Computed values

| Formula | Case | Method | Remark | Result |
|---|---|---|---|---|
| InGaZnO4 in a low-density amorphous state at 5.53 g/cm³ | H atom (neighbours In at 1.80 Å (which has 4 O), In at 2.04 Å (3 O); nearest O at 2.82 and 2.86 Å) at an O vacancy holding one H (charge 0; as H on metal; the missing O was bonded to 4 In; nearest metals In at 2.2 Å, In at 2.3 Å, In at 2.6 Å, In at 2.7 Å and Ga at 3.6 Å) | HSE06 on r²SCAN geometries | a learned potential made the glass; this form is never the stable one in HSE06 | s-orbital spin population in the atom's PAW sphere 0.005 electrons |
| amorphous InGaZnO_x (In/Ga/Zn molar ratio 5/1/6) | O atom (neighbours Zn at 1.99 Å (which has 4 O), Zn at 2.00 Å (5 O), Zn at 2.02 Å (5 O), In at 2.09 Å (2 O); 3.21 Å from the defect) at an O vacancy holding one H (charge 0; as H on metal; the missing O was bonded to 2 In and 2 Zn; nearest metals In at 1.6 Å, In at 2.1 Å, Zn at 2.3 Å, Zn at 3.1 Å and Zn at 3.5 Å) | HSE06 on r²SCAN geometries | a learned potential made the glass; it may ionize in a larger cell; this form is never the stable one in HSE06 | s-orbital spin population in the atom's PAW sphere 0.006 electrons; p-projected spin density integrated over the atomic PAW sphere 0.060 electrons |
| amorphous InGaO_x (In/Ga = 1/1) | In atom (neighbours O at 2.16, 2.20, 2.21, 2.21, 2.24 and 2.34 Å; nearest metal Ga at 3.05 Å; 6.21 Å from the defect) at an O vacancy holding one H (charge 0; as H on metal; the missing O was bonded to 1 In and 2 Ga; nearest metals In at 2.1 Å, Ga at 2.1 Å, Ga at 2.2 Å, Ga at 3.1 Å and In at 3.4 Å) | HSE06 on r²SCAN geometries | a learned potential made the glass; this form is never the stable one in HSE06 | s-orbital spin population in the atom's PAW sphere 0.004 electrons; p-projected spin density integrated over the atomic PAW sphere 0.002 electrons; local d spin magnetization in the PAW sphere 0.001 electrons |
| amorphous In-Ga oxide (In:Ga = 1:2) | O atom (neighbours Ga at 1.87 Å (which has 4 O), Ga at 1.89 Å (3 O), Ga at 1.92 Å (5 O); 3.05 Å from the defect) at an O vacancy with one H 2.5 Å away (charge 0; as H on metal; the missing O was bonded to 1 In and 3 Ga; the metals nearest to the vacant site are Ga at 1.8 Å, Ga at 2.0 Å, Ga at 2.3 Å, In at 2.6 Å and Ga at 3.2 Å) | r2SCAN | a learned potential made the glass; this form is never the stable one in HSE06 | s-orbital spin population in the atom's PAW sphere 0.005 electrons; p-projected spin density integrated over the atomic PAW sphere 0.040 electrons |
| amorphous GaZnO_x (Ga/Zn = 1/1) | Ga atom (neighbours O at 1.84, 1.85, 1.85 and 1.89 Å; nearest metal Zn at 3.19 Å; 4.93 Å from the defect) at an O vacancy holding one H (charge 0; as H on metal; the missing O was bonded to 1 Ga and 3 Zn; nearest metals Zn at 1.8 Å, Zn at 1.9 Å, Ga at 1.9 Å, Ga at 2.9 Å and Zn at 3.0 Å) | HSE06 on r²SCAN geometries | a learned potential made the glass; it may ionize in a larger cell; this form is never the stable one in HSE06 | s-orbital spin population in the atom's PAW sphere 0.008 electrons; p-projected spin density integrated over the atomic PAW sphere 0.005 electrons; local d spin magnetization in the PAW sphere 0.001 electrons |
| amorphous In-Ga-Zn oxide (In:Ga:Zn = 2:3:1) | Ga atom (neighbours O at 1.81, 1.85 and 1.92 Å; nearest metal Zn at 3.00 Å; 2.37 Å from the defect) with the most spin in its sphere at an O vacancy holding one H (charge 0; as H on metal; the missing O was bonded to 1 In and 2 Ga; nearest metals Ga at 1.7 Å, In at 2.2 Å, Ga at 2.4 Å, Ga at 3.4 Å and Ga at 3.8 Å) | LAK on r²SCAN geometries | a learned potential made the glass; this form is never the stable one in HSE06 | s-orbital spin population in the atom's PAW sphere 0.090 electrons; p-projected spin density integrated over the atomic PAW sphere 0.097 electrons; local d spin magnetization in the PAW sphere 0.010 electrons |
| amorphous InGaZnO_x (In/Ga/Zn molar ratio 1/1/4) | O atom (neighbours Zn at 1.89 Å (which has 3 O), Zn at 1.99 Å (4 O), In at 2.22 Å (4 O), In at 2.35 Å (6 O); 2.11 Å from the defect) at an O vacancy with one H 3.6 Å away (charge 0; as H on metal; the missing O was bonded to 2 In and 2 Zn; the metals nearest to the vacant site are In at 1.9 Å, In at 2.2 Å, Zn at 2.3 Å, Zn at 2.5 Å and In at 3.5 Å) | HSE06 on r²SCAN geometries | a learned potential made the glass; it may ionize in a larger cell; this form is never the stable one in HSE06 | s-orbital spin population in the atom's PAW sphere 0.005 electrons; p-projected spin density integrated over the atomic PAW sphere 0.060 electrons |
| amorphous InGaZnO_x (In/Ga/Zn molar ratio 1/3/6) | O atom (neighbours Ga at 1.89 Å (which has 3 O), Zn at 1.96 Å (4 O), Zn at 2.10 Å (4 O), In at 2.20 Å (5 O); H at 2.17 Å; 1.71 Å from the defect) at an O vacancy holding one H (charge 0; as H on metal; the missing O was bonded to 1 In, 2 Ga and 1 Zn; nearest metals Zn at 1.7 Å, Ga at 1.9 Å, Ga at 2.3 Å, In at 2.7 Å and Ga at 3.2 Å) | HSE06 on r²SCAN geometries | a learned potential made the glass; it may ionize in a larger cell; this form is never the stable one in HSE06 | s-orbital spin population in the atom's PAW sphere 0.010 electrons; p-projected spin density integrated over the atomic PAW sphere 0.062 electrons |
| amorphous InGaZnO_x (In/Ga/Zn molar ratio 1/1/2) | In atom (neighbours O at 2.09, 2.11, 2.16, 2.20 and 2.21 Å; nearest metal In at 3.03 Å; 6.34 Å from the defect) at an O vacancy with one H 3.1 Å away (charge 0; as H on metal; the missing O was bonded to 2 Ga and 1 Zn; the metals nearest to the vacant site are In at 1.9 Å, Zn at 2.2 Å, Ga at 2.7 Å, In at 3.0 Å and Ga at 3.1 Å) | HSE06 on r²SCAN geometries | a learned potential made the glass; it may ionize in a larger cell; this form is never the stable one in HSE06 | s-orbital spin population in the atom's PAW sphere 0.001 electrons; p-projected spin density integrated over the atomic PAW sphere 0.000 electrons; local d spin magnetization in the PAW sphere 0.000 electrons |